Simulation summary

formula  symmetry  system  functional  remark  result
amorphous InGaZnO₄ with an amorphous SiO₂ overlayer  -  In atom (bonded to 4 O at 2.02 to 2.19 Å and 1 N at 2.28 Å; bonded to the added N; 0.1 Å into the amorphous InGaZnO4 from the interface) at an O vacancy with added N (charge +1; 0.3 Å into the amorphous InGaZnO4 from the interface) in a stack  r2SCAN ΔSCF on HSE06 geometries  atoms' shifts narrowly missed their lab check; one small model of the interface; includes a wider rearrangement of the stack  In 3d core-level shift with respect to the mean binding energy in the interior of a-InGaZnO₄ without the defect 0.44 eV
rhodium silicide  Pnma  Ti diffusion via vacancies, on Rh's site, paired with a vacancy of Rh, axes b < a < c  r2SCAN  -  net atomic charge of Ti from Bader analysis, lowest-energy state 1.40 e; magnetic moment of Ti in the lowest-energy state 0 Bohr magnetons; ΔV_rel (ground state) -0.2 Å³; shortest Ti–Si interatomic distance in the most stable configuration 2.50 Å; shortest Ti–Rh interatomic distance in the most stable configuration 2.66 Å
polar o-phase (Pca21) ZrO₂ (111) film with 6 layers of metal ions and vacuum on both sides  -  polar axis c, with 1 × (OH⁻ added on the positive face and H⁺ added on the negative face), doped with 1 Ti for Zr per 46 Å² cell, dopants in the middle layers  LDA on r2SCAN+rVV10 geometries  not checked against measurements  solution energy E_sol referenced to rutile-phase TiO₂ and monoclinic ZrO₂ 0.447 eV per Ti
amorphous In-Ga-Zn oxide (In:Ga:Zn = 1:1:2)  -  O atom (bonded to 2 Ga and 1 Zn; 3.19 Å from the defect) at an O vacancy holding one H (charge +1; as H on metal; the missing O was bonded to 2 Ga and 1 Zn; nearest metals Ga at 1.7 Å, Zn at 2.1 Å, Ga at 2.4 Å, Zn at 3.5 Å and Zn at 3.6 Å)  LAK on r2SCAN geometries  such values missed their lab check; a learned potential made the glass  nuclear quadrupole coupling constant C_Q of ¹⁷O 5.03 MHz
bromine-passivated Si(100)-2×1 surface with one bromine atom on each dimer atom  -  etch step (*Si)2(*SiBr)SiBr + NH3(g) → (*Si)2(*SiBr)Si(NH2) + HBr(g) (NH3 replacing Br), 1.18 nm² cell  r2SCAN+rVV10  not checked against measurements  adsorption energy E_ads before reaction (negative = exothermic) -0.20 eV; E(separated products) − E(separated reactants) 0.40 eV; E(adsorbed products) − E(separated reactants) 0.18 eV; desorption energy E_des of the volatile product 0.22 eV
α-Al2O3  R-3c  Ga on Al's site next to Zn on Al's site, charge -1, atom: Zn with 6 O at 1.94 to 2.19 Å, part of the defect  HSE06 ΔSCF on r2SCAN geometries  such values missed their lab check, which had only other elements  Zn 2p BE shift referenced to the zinc-on-aluminum defect with charge -1 0.01 eV
MoC  P-6m2  dissolved Ge, rich limits set by the pure elements or spontaneous vacancies, ignoring other compounds  RPBE on r2SCAN geometries  not checked against measurements  Mo-rich equilibrium activation enthalpy of interstitial diffusion, with its most stable site as the zero of energy 5.08 eV; C-rich equilibrium activation enthalpy of interstitial diffusion, with its most stable site as the zero of energy 4.71 eV
polar Pca2₁ ZrO₂ containing Tb on 18.8% of cation sites together with compensating O-site vacancies on 4.69% of O sites  -  stress-free, one quasi-random Zr26Tb6O61 cell  HSE06 on r2SCAN+rVV10 geometries  not checked against measurements; the polar phase is strongly distorted; a more distorted form of the stress-free polar phase is lower; 4f levels left out  calculated VBM–CBM gap (counting any defect levels) 5.02 eV
2nd intermediate of HF₂⁻ with NH₄⁺ cleaving the Si–N bond of Si(CH₃)(OH)₂–NHSiH₃ (cluster model, SiCN) in aqueous solution  -  3 further explicit waters, etchant at 1 mol/L, its parts already together, associative path; at this point: adduct  ωB97M-V/SMD//B3LYP-D4  -  Wiberg bond order between the central Si and the leaving N 0.31; central Si atomic charge (IAO) 1.81 e; intrinsic atomic orbital (IAO) charge of the departing nitrogen -0.96 e; Si-F WBO (newly formed bond) 0.52
a shorted capacitor of polar (Pca21) HfO2 (001) between Mo(110) electrodes  -  8 cation planes thick, bcc Mo strained to fit the film, abrupt single-domain model, polarization counted from cubic fluorite, with 1 O removed for each outermost cation at its top interface, polarized away from the top interface  r2SCAN+rVV10  not checked against measurements  fraction of the bulk out-of-plane polarization retained at the center of the film 110 %
gaseous WCl4(NMe3)  -  name: tetrachloro(trimethylamine)tungsten  ωB97M-V//ωB97X-D3(BJ)  not checked against measurements  EA_ad 2.02 eV
4H-SiC  P63mc  vanadium (V, which isn't a vacancy) on Si's site next to a vacancy of C, on the hexagonal site of C and the hexagonal site of Si, net spin 1 μB at charge 0 and 0 μB at charge -1  r2SCAN  the spin is unsure; such barriers missed their lab check, and real ones can be far lower  classical electron capture barrier at charge 0 from the configuration coordinate diagram 0.33 eV; Marcus electron-capture barrier, q = 0 0.37 eV; activation barrier for capture of a hole at charge -1, Marcus model 0.32 eV